Computed values

crystal  symmetry  case  theory  result
PbCaZrSnO6  No. 216  -  DFT-PBE  formation energy -2.23 eV atom⁻¹
TlMnGeO4  No. 62  -  PBE+U  maximum site-projected spin moment 4.630 μ_B
Sn2Si3GeP8  Pm  -  DFT-r2SCAN  mean density of states in a window of roughly ±0.4 eV centred on EF 0.125 states/eV per atom
YScInN3  No. 156  -  DFT (LDA)  formation energy -1.44 eV atom⁻¹
1T-SnSSe  -  +2.4% (0001) biaxial strain  PBE+D3(BJ)  E(ε) − E(0) 10.24 meV atom⁻¹; average in-plane stress (σxx + σyy)/2 (tensile > 0) 2.731 GPa
Sn2SSe  No. 123  -  PET-OMAD-S (machine-learned potential)  bulk modulus B 48 GPa
Sc3Al2N5  R-3m  -1.5% uniaxial strain along [0001], other dimensions held  DFT-PBE  computed minimum direct energy gap 1.328 eV
In  No. 225  -  PBE+SOC  mean density of states in a window of roughly ±0.2 eV centred on EF 0.461 states/eV per atom; average vF 14.09 10⁵ m/s